{"compound": "Ga4C2SSe", "space_group": "I-4, no. 82", "method": "r²SCAN", "reciprocal of the direction-averaged inverse hole effective mass [mₑ]": 0.304, "Hill shear modulus [GPa]": 67.54, "VRH Young's modulus [GPa]": 168.0, "elastic constant C11 [GPa]": 174.9, "elastic constant C12 [GPa]": 72.11}
{"compound": "Y2Al3BN6", "space_group": "R3, no. 146", "method": "r²SCAN", "remark": "doubtful", "reciprocal of the direction-averaged inverse hole effective mass [mₑ]": 1.029}
{"compound": "C5H10N2Te2", "space_group": "C2/c, no. 15", "system": "P = 4 GPa", "method": "r2SCAN+D4", "remark": "doubtful: the cell isn't fully relaxed", "reciprocal of the direction-averaged inverse hole effective mass [mₑ]": 0.765}
{"compound": "Sr2Sc2O5", "space_group": "P4/mmm", "system": "-1% uniaxial strain along [100]", "method": "mBJ", "remark": "doubtful", "reciprocal of the direction-averaged inverse hole effective mass [mₑ]": 1.367}
{"compound": "HfZrTiO6", "space_group": "P3m1", "method": "r2SCAN+rVV10", "reciprocal of the direction-averaged inverse hole effective mass [mₑ]": 0.709}
{"compound": "Cd4Mg2SeTe5", "space_group": "Cm, no. 8", "method": "GGA-PBEsol", "reciprocal of the direction-averaged inverse hole effective mass [mₑ]": 0.224}
{"compound": "chalcopyrite ZnGeP2", "space_group": "I-42d", "observed": "hole mass = 0.5 m_e (chalcopyrite)", "method": "WC", "reciprocal of the direction-averaged inverse hole effective mass [mₑ]": 0.195}
{"compound": "Cd3Hg5O8", "space_group": "P1, no. 1", "system": "P = 4 GPa", "method": "r2SCAN+D3(BJ)", "remark": "doubtful", "reciprocal of the direction-averaged inverse hole effective mass [mₑ]": 1.270}